Computed values

At the PET-MAD-S 1.6 (machine-learned potential) level, Cd8S4SeTe3 [Cm] shows a modulus of rigidity (Hill average) of 14.35 GPa, a polycrystalline Young's modulus (Hill) of 39.15 GPa and a Hill-averaged Poisson ratio of 0.364.

According to HSE06+D3, RhSeI [P21/m] has a lattice parameter b of 3.702 Å, a cell length c of 6.644 Å, a calculated density of 6.638 g/cc, a nearest-neighbor distance averaged over all atoms of 2.514 Å, an angle β between the conventional lattice vectors a and c of 94.42 degrees and an average interlayer spacing of 6.281 Å.